r2SCAN gives the (100) surface of In3P2As (C2) (18.9 Å film) an ionization energy of 5.25 eV.
HSE06 predicts that a (11-20)-oriented trigonal K3Cl2I surface (P-3m1, no. 164) (thickness t = 9.2 Å) has an ionization energy of 5.95 eV.
HSE06 gives the (001) surface of BaHfS3 (Pnma) (6.9 Å film) (remark: doubtful: the cells may differ in a second way, such as a distortion that only some of them made, so their differences needn't come from the stated change) an ionization energy of 6.63 eV.
r2SCAN+rVV10 predicts that a sheet of MgNi3F8 (R-3m) (2 layers) has an ionization energy of 7.92 eV.
optB88-vdW gives the (11-20) surface of LiAgC2 (P-6m2) (9.4 Å film) an ionization energy of 6.15 eV.
revTPSS predicts that a (010)-oriented orthorhombic LiAlSe2 surface (Pna2_1, no. 33) (thickness t = 4.1 Å) has an ionization energy of 6.14 eV.
PBEsol+D3 predicts that a neutral Se vacancy (site 2 of 3) in a sheet of In4S2Se3Te (20-atom cell) (remark: doubtful) has an ionization energy of 5.87 eV.
r2SCAN+D3(BJ) gives a sheet of WMoSSe3 (P2/m) (2 layers) an ionization energy of 5.54 eV.
SG4 gives a (11-20)-oriented rhombohedral BeZn3S2Se2 surface (R3m, no. 160) (thickness t = 7.6 Å) an ionization energy of 5.85 eV.
HSE06 predicts that a (110)-oriented monoclinic BiSO3F surface (P2_1/m, no. 11) (thickness t = 7.6 Å) has an ionization energy of 7.13 eV.
WC gives a (100)-oriented tetragonal Cu2InAlTe4 surface (I-42m, no. 121) (thickness t = 12.2 Å) an ionization energy of 4.36 eV.
LDA predicts that a (101)-oriented tetragonal Mn2GeSe4 surface (I-42m, no. 121) (thickness t = 10.1 Å) (remark: not the ground state) has an ionization energy of 5.36 eV.
r2SCAN predicts that a (100)-oriented monoclinic Ba2Cu2O3 surface (C2/m, no. 12) (thickness t = 6.5 Å) has an ionization energy of 3.43 eV.
LDA predicts that the (100) surface of HfO2 (Pbcn) (9.8 Å film) has an ionization energy of 7.71 eV.
PBEsol predicts that the (001) surface of Mg2NF (I41/amd) (10.0 Å film) has an ionization energy of 4.19 eV.
PBEsol gives a (100)-oriented monoclinic Ca3Ag2F8 surface (P2/m, no. 10) (thickness t = 13.3 Å) an ionization energy of 5.53 eV.